r2SCAN+U predicts that NaNiF4 (Immm) has a net magnetization of 0.00 Bohr magnetons per atom.
DFT-r2SCAN gives La2Co3O2Se4 (P-4m2) a V/N of 20.7 Å³ per atom.